Simulation summary

| formula | system | theory | remark | lg(k$_{des}$/s⁻¹) at T = 200 °C | lg(k$_{des}$/s⁻¹) at T = 300 °C | lg(k$_{des}$/s⁻¹) at T = 400 °C |
|---|---|---|---|---|---|---|
| SiO adsorbed on Si-terminated MnP-type RhSi(011) (axes b < a < c) | - | detailed balance with unit sticking on r2SCAN+rVV10//rev-vdW-DF2 | the same calculation in rev-vdW-DF2 missed its lab check on binding energies | -18.5 | -12.4 | -8.1 |
| Zn(C2H5)F adsorbed on Ru(0001) | - | detailed balance with unit sticking on r2SCAN+rVV10//rev-vdW-DF2 | the same calculation in rev-vdW-DF2 missed its lab check on binding energies | -3.4 | 0.0 | 2.3 |
| CO adsorbed on the Si-terminated Mo$_{3}$Si(110) surface | - | detailed balance with unit sticking on r2SCAN+rVV10//rev-vdW-DF2 | the same calculation in rev-vdW-DF2 missed its lab check on binding energies | -1.8 | 1.2 | 3.3 |
| SiCl$_{3}$I(ads) on CoSi(100) with Co/Si termination | - | detailed balance with unit sticking on r2SCAN+rVV10//rev-vdW-DF2 | the same calculation in rev-vdW-DF2 missed its lab check on binding energies; the slab's lower magnetic state isn't used | 5.2 | 7.1 | 8.5 |
| Al(CH$_{3}$)$_{2}$Cl adsorbed on the Mo(110) surface | - | detailed balance with unit sticking on RPBE//rev-vdW-DF2 | the same calculation in rev-vdW-DF2 missed its lab check on binding energies; some starts fell apart, so it may be short-lived | 10.3 | 11.7 | 12.6 |
| Mo/N-terminated β-Mo$_{2}$N(001) with adsorbed MoO$_{2}$Br | - | detailed balance with unit sticking on RPBE//rev-vdW-DF2 | the same calculation in rev-vdW-DF2 missed its lab check on binding energies | -21.4 | -14.4 | -9.4 |
| CH$_{3}$NH$_{2}$ on tetragonal MoSi$_{2}$(112) with Si termination | - | detailed balance with unit sticking on r2SCAN+rVV10//rev-vdW-DF2 | the same calculation in rev-vdW-DF2 missed its lab check on binding energies | 2.6 | 5.0 | 6.6 |
| Al(dmap)Cl2 adsorbed on Al/Ni-terminated NiAl(110) | dmap: 1-dimethylamino-2-propoxide | detailed balance with unit sticking on rev-vdW-DF2 | this method missed its lab check on binding energies; an adsorbate has partly split | 0.1 | 3.2 | 5.3 |
| AlFI$_{2}$(ads) on IrAl(110) with Al/Ir termination | - | detailed balance with unit sticking on rev-vdW-DF2 | this method missed its lab check on binding energies; some starts fell apart, so it may be short-lived | -15.7 | -10.0 | -6.0 |
| HI adsorbed on Si-terminated NiSi2(111) | - | detailed balance with unit sticking on optB88-vdW//rev-vdW-DF2 | the same calculation in rev-vdW-DF2 missed its lab check on binding energies; some starts fell apart, so it may be short-lived | 11.5 | 12.0 | 12.3 |
| atomic Cl adsorbed on Al-terminated θ-CuAl2(001) | - | detailed balance with unit sticking on r2SCAN+rVV10//rev-vdW-DF2 | the same calculation in rev-vdW-DF2 missed its lab check on binding energies | -27.4 | -20.2 | -15.2 |
| Ir(MeCp)(cod) adsorbed on Ir(211) | cod: 1,5-cyclooctadiene | detailed balance with unit sticking on r2SCAN+rVV10//rev-vdW-DF2 | the same calculation in rev-vdW-DF2 missed its lab check on binding energies | -34.6 | -25.1 | -18.4 |
| SiI$_{3}$OC(CH$_{3}$)(CHC(CH$_{3}$)(O)) adsorbed on Ni/Si-terminated NiSi(111) | - | detailed balance with unit sticking on r2SCAN+rVV10//rev-vdW-DF2 | the same calculation in rev-vdW-DF2 missed its lab check on binding energies; a lower, chelated state may have been missed | -8.5 | -3.6 | -0.1 |
| SiCl$_{3}$CH$_{3}$ adsorbed on the Si-terminated NbSi$_{2}$(10-12) surface | - | detailed balance with unit sticking on optB88-vdW//rev-vdW-DF2 | the same calculation in rev-vdW-DF2 missed its lab check on binding energies | 11.0 | 11.8 | 12.3 |
| SiCl3CH3 adsorbed on Ru/Si-terminated CsCl-type RuSi(110) | - | detailed balance with unit sticking on rev-vdW-DF2 | this method missed its lab check on binding energies | 11.7 | 12.4 | 12.8 |
| O$_{2}$ adsorbed on δ-Ni$_{2}$Si(100) (b < a < c setting) with Ni termination | - | detailed balance with unit sticking on rev-vdW-DF2 | this method missed its lab check on binding energies; some starts fell apart, so it may be short-lived | -2.3 | 0.9 | 3.1 |
| CO$_{2}$_ad on N-term. ε-TaN(10-11) | - | detailed balance with unit sticking on rev-vdW-DF2 | this method missed its lab check on binding energies | -10.5 | -5.7 | -2.4 |
| TiBr$_{4}$ adsorbate on the Si termination of TiSi(210) (axis convention b < c < a) | - | detailed balance with unit sticking on RPBE//rev-vdW-DF2 | the same calculation in rev-vdW-DF2 missed its lab check on binding energies | 11.1 | 12.1 | 12.8 |
| CH4 adsorbed on Si-terminated Mo5Si3(110) | - | detailed balance with unit sticking on rev-vdW-DF2 | this method missed its lab check on binding energies | 11.1 | 11.2 | 11.2 |
| SiF$_{2}$I$_{2}$/IrSi(011), Si-terminated, axes b < a < c | - | detailed balance with unit sticking on optB88-vdW//rev-vdW-DF2 | the same calculation in rev-vdW-DF2 missed its lab check on binding energies | 9.8 | 11.0 | 11.8 |
| SiH$_{3}$N(C(CH$_{3}$)(NCH(CH$_{3}$)$_{2}$))(CH(CH$_{3}$)$_{2}$) adsorbed on the mixed Co/Si termination of CoSi$_{2}$(110) | - | detailed balance with unit sticking on optB88-vdW//rev-vdW-DF2 | the same calculation in rev-vdW-DF2 missed its lab check on binding energies; some starts fell apart, so it may be short-lived | 9.1 | 10.6 | 11.7 |
| CH$_{3}$CH$_{2}$OH adsorbed on the Cu(111) surface | - | detailed balance with unit sticking on rev-vdW-DF2 | this method missed its lab check on binding energies | 11.3 | 12.0 | 12.5 |
| CH$_{3}$ adsorbed on the Rh(111) surface | - | detailed balance with unit sticking on r2SCAN+rVV10//rev-vdW-DF2 | the same calculation in rev-vdW-DF2 missed its lab check on binding energies; the slab's lower magnetic state isn't used | -5.7 | -1.8 | 0.8 |
| Al(N(CH3)2)3 adsorbed on Al/Co-terminated CoAl(110) | - | detailed balance with unit sticking on rev-vdW-DF2 | this method missed its lab check on binding energies | -7.6 | -3.0 | 0.2 |
| Al(CH$_{3}$)$_{3}$ adsorbed on the Al-terminated Al$_{3}$Ta(110) surface | - | detailed balance with unit sticking on rev-vdW-DF2 | this method missed its lab check on binding energies; some starts fell apart, so it may be short-lived | 6.5 | 8.5 | 9.9 |
| AlCl adsorbed on Al-terminated Al3Ti(110) | - | detailed balance with unit sticking on optB88-vdW//rev-vdW-DF2 | the same calculation in rev-vdW-DF2 missed its lab check on binding energies | -4.7 | -1.2 | 1.2 |
| CH2NH adsorbed on Si-terminated ZrSi2(021) (axes c < a < b) | - | detailed balance with unit sticking on rev-vdW-DF2 | this method missed its lab check on binding energies | -2.0 | 1.5 | 3.9 |
| CH$_{3}$C(CH$_{3}$)O adsorbed on the (131) surface of C54-phase TiSi$_{2}$ with mixed Si/Ti termination (lattice parameters a < b < c) | - | detailed balance with unit sticking on rev-vdW-DF2 | this method missed its lab check on binding energies | -2.3 | 1.3 | 3.8 |
| CH$_{3}$NHCHCH$_{2}$ adsorbed on the Ni(111) surface | - | detailed balance with unit sticking on optB88-vdW//rev-vdW-DF2 | the same calculation in rev-vdW-DF2 missed its lab check on binding energies | 2.5 | 5.2 | 7.0 |
| SiH$_{3}$OC(CH$_{3}$)(CHC(CH$_{3}$)(O)) adsorbed on the Pt (111) facet | - | detailed balance with unit sticking on optB88-vdW//rev-vdW-DF2 | the same calculation in rev-vdW-DF2 missed its lab check on binding energies; a lower, chelated state may have been missed | 4.7 | 7.0 | 8.5 |
| CF4 adsorbed on W(110) | - | detailed balance with unit sticking on r2SCAN+rVV10//rev-vdW-DF2 | the same calculation in rev-vdW-DF2 missed its lab check on binding energies | 12.8 | 13.0 | 13.1 |
| CO/PtSi(011), Si-terminated, axes b < a < c | - | detailed balance with unit sticking on r2SCAN+rVV10//rev-vdW-DF2 | the same calculation in rev-vdW-DF2 missed its lab check on binding energies | 7.7 | 9.0 | 9.9 |